DFT results

We ran r2SCAN-D4//ωB97X-D3(BJ) on the gas-phase dissociative electron attachment e⁻ + Cu(hfac) → Cu⁻ + hfac (hfac: hexafluoroacetylacetonato) (remark: not checked against measurements) and found that its thermodynamic threshold energy at 0 K is 2.57 eV. When the WO + O⁻ channel of DEA to gaseous WO2 is calculated with PBE0-D3(BJ)//ωB97X-D3(BJ) (remark: not checked against measurements; a ground state's spin is unsure), the thermodynamic threshold energy at 0 K is 5.38 eV. We ran PBE0-D3(BJ)//ωB97X-D3(BJ) on the gas-phase dissociative ionization e⁻ + InMe2(NCO) → InMe2 + NCO⁺ + 2 e⁻ (remark: not checked against measurements) and found that its thermodynamic threshold energy at 0 K is 15.83 eV. We ran CCSD(T)//ωB97X-D3(BJ) on the gas-phase dissociative ionization e⁻ + CH2OMe → CH3OCH + H⁺ + 2 e⁻ (parent molecule: methoxymethyl radical) (remark: not checked against measurements) and found that its thermodynamic threshold energy at 0 K is 16.99 eV.